Calculated properties

With r²SCAN, we obtain for La₃As₂Se in Immm an energy of formation of -2.04 eV/atom.
With r²SCAN, we obtain for chalcopyrite SnCdP₂ in I4̄2d a shear modulus of 32 GPa and a Young's modulus of 81 GPa.
Calculations on Bi₃LiO₃SICl in P2₁/m with HSE yield a calculated least direct gap of 2.15 eV.
With r2SCAN with the RPA's correction, we obtain for a neutral Au vacancy in CaAu5 in P6/mmm an energy of a vacancy of the most electronegative element with the RPA's correction of 0.90 eV.
With DD-RSH-CAM with spin-orbit coupling, we obtain for Sr₃C₄Te in C2/m a calculated excess of the least direct gap over the band gap by DD-RSH-CAM of 1.09 eV.
Calculations on CoSrSi in P4/nmm with GGA-PBEsol yield an energy of formation of -0.52 eV/atom.
Calculations on Sn₇PbTe₈ in Fm3̄m with r2SCAN+rVV10 (remark: without spin-orbit coupling) yield a calculated band gap of 0.07 eV.
Calculations on Ti₂Sc₄C₄NBr in P3̄m1 with r²SCAN yield a bulk modulus of 153 GPa.
Calculations on NaSi₁₀As₄ in C2/m with r²SCAN yield a net moment of 0.00 μB/atom.
With r²SCAN, we obtain for MgSO₄ in Pnma an electronic permittivity by r2SCAN of 2.47.
Calculations on Cd2BeO3 in Cmc21 with HSE yield a calculated band gap of 2.20 eV.
Calculations on the neutral Vac_Ag defect in AgYTe₂ in P4̄2₁m (Ag-rich) with r²SCAN yield a defect formation energy of 0.53 eV.